Formula	Symmetry	Case	Theory	Mean distance to the nearest neighbour [Å]	Distance between the film's outermost nuclei [Å]	Shortest distance between two atoms [Å]
WTiO4	Pmma	(100) surface, 7.9 Å film	DFT (PBEsol)	1.863	6.972	1.778